DFT results

1. Eu6ZnIn (P-6m2): PET-OMat-S (machine-learned potential) elastic constant C44 7.30 GPa
2. Ta2NbC3 (P-62m): PET-OMat-S (machine-learned potential) elastic constant C44 136.3 GPa, VRH Poisson's ratio 0.281, longitudinal acoustic velocity (polycrystalline average) 6.316 km/s, transverse acoustic velocity v_T in polycrystalline form 3.486 km/s, Θ_D (elastic) 501.6 K
3. Fe6CoPt (P4/mmm): EAM (force field) elastic constant C44 129.6 GPa
4. Mn3Fe2O5 (R-3m): MACE-MPA-0 (machine-learned potential) elastic constant C44 37.06 GPa, VRH Poisson's ratio 0.389, longitudinal acoustic velocity (polycrystalline average) 6.738 km/s, transverse acoustic velocity v_T in polycrystalline form 2.877 km/s, Θ_D (elastic) 429.9 K
5. ordered In0.5Ga0.5Sb (P3m1): LDA (remark: doubtful) elastic constant C44 21.66 GPa, VRH Poisson's ratio 0.273, empirical Vickers hardness estimate 4.011 GPa, longitudinal acoustic velocity (polycrystalline average) 3.839 km/s, transverse acoustic velocity v_T in polycrystalline form 2.144 km/s, Θ_D (elastic) 226.8 K
6. TiRh2Al (P4/mmm): MACE-MPA-0 (machine-learned potential) (remark: doubtful: the cell is unstable against strain in DFT) elastic constant C44 79.45 GPa, VRH Poisson's ratio 0.385, longitudinal acoustic velocity (polycrystalline average) 5.584 km/s, transverse acoustic velocity v_T in polycrystalline form 2.411 km/s, Θ_D (elastic) 334.9 K
7. ScCdInO4 (R3m): SevenNet-0 (machine-learned potential) elastic constant C44 26.25 GPa, VRH Poisson's ratio 0.384, longitudinal acoustic velocity (polycrystalline average) 5.665 km/s, transverse acoustic velocity v_T in polycrystalline form 2.462 km/s, Θ_D (elastic) 341.8 K
8. ordered InP0.5Sb0.5 (R3m): PET-MAD-S 1.6 (machine-learned potential) elastic constant C44 20.90 GPa
9. Co2AgAl (P-6m2): MACE-MPA-0 (machine-learned potential) elastic constant C44 40.00 GPa, VRH Poisson's ratio 0.336, longitudinal acoustic velocity (polycrystalline average) 5.124 km/s, transverse acoustic velocity v_T in polycrystalline form 2.547 km/s, Θ_D (elastic) 358.5 K
10. In5P4As (I-4): GFN1-xTB (tight binding) elastic constant C44 30.38 GPa
11. W4Ag (I4/mmm): EAM (force field) elastic constant C44 141.0 GPa, VRH Poisson's ratio 0.309, longitudinal acoustic velocity (polycrystalline average) 4.892 km/s, transverse acoustic velocity v_T in polycrystalline form 2.570 km/s, Θ_D (elastic) 336.9 K
12. Co11Pd3 (P3m1): EAM (force field) elastic constant C44 53.69 GPa, VRH Poisson's ratio 0.356, longitudinal acoustic velocity (polycrystalline average) 5.185 km/s, transverse acoustic velocity v_T in polycrystalline form 2.453 km/s, Θ_D (elastic) 358.2 K
13. Ca2SnTiO6 (P4/mmm): rigid-ion Morse (force field) elastic constant C44 96.83 GPa, VRH Poisson's ratio 0.251, longitudinal acoustic velocity (polycrystalline average) 8.004 km/s, transverse acoustic velocity v_T in polycrystalline form 4.612 km/s, Θ_D (elastic) 662.5 K
14. YScGaN3 (P3m1): PET-OMAD-S (machine-learned potential) elastic constant C44 71.79 GPa
15. fluorite-type PtAl2: GGA-PBE elastic constant C44 45.93 GPa
16. MoPb2 (P6_222): PET-MAD-S 1.6 (machine-learned potential) elastic constant C44 48.77 GPa, VRH Poisson's ratio 0.284, longitudinal acoustic velocity (polycrystalline average) 3.532 km/s, transverse acoustic velocity v_T in polycrystalline form 1.940 km/s, Θ_D (elastic) 229.4 K